Calculated properties

compound, symmetry, case, method, remark, result, expt.
Cd3Ca, -, "(111) film, ~13 Å thick, outermost Ca replaced by Bi", revPBE, doubtful, DOS within ~0.2 eV of E_F 0.538 states/eV per atom, -
MgGeN2, "P3m1, No. 156", "(11-20) facet, 11.2 Å thick layer", PBEsol, -, ionization potential (IP) 4.78 eV, -
SnCdTe2, R-3m, -, optB88-vdW, -, DOS within ~0.2 eV of E_F 0.271 states/eV per atom; mean magnitude of the group velocity on the Fermi surface 6.410 10⁵ m/s, -
cubic RbMgH3, -, "K-on-Rb substitution, 1-in-8 replacement", HSE06@PBE, -, calculated largest E_g near the Fermi energy 3.377 eV; calculated E_gap (HOMO-LUMO) 3.377 eV, -
CuSnO2, "P4mm, No. 99", "neutral copper antisite on the tin site (Cu_{Sn}), 32-site supercell", optB88-vdW, "doubtful: the average over energy may be far from the value at the Fermi level itself, and can even change the other way", DOS within ~0.4 eV of E_F 0.439 states/eV per atom, -
4H-SiC, "P63mc, No. 186", "(10-10) facet, film thickness: 8.0 Å, termination: H", HSE06@PBE, -, calculated smallest valence-to-conduction band gap at the same k-point 3.766 eV, "bulk SiC (cubic, F-43m): smallest direct gap 6.0 eV (300 K)"
Ta6SnGe, Pm-3, "neutral Ta-on-Sn antisite, 32-atom cell", PBEsol, -, DOS within ~0.4 eV of E_F 0.858 states/eV per atom, -
K, -, "(110) film, ~11 Å thick, outermost K replaced by Cs", PBEsol+D3, -, work function φ 2.22 eV, -
LiScTaS4, P2/m, -, PBE, -, DOS within ~0.4 eV of E_F 0.270 states/eV per atom, -
MoPt2-type Pt2V, -, "(0 0 1) facet, 16.8 Å thick layer", PBE, -, specific surface energy 2.19 J/m², -
CuCa2O3, "Immm, No. 71", "(0 0 1) facet, 12.0 Å thick layer", PBEsol, doubtful, DOS within ~0.2 eV of E_F 0.112 states/eV per atom, -
θ-Al2O3, "C2/m, No. 12", "(1 0 0) facet, 17.2 Å thick layer", PBE+D3, -, calculated band gap 4.31 eV, "bulk Al2O3 (θ, C2/m): band gap 7.4 eV"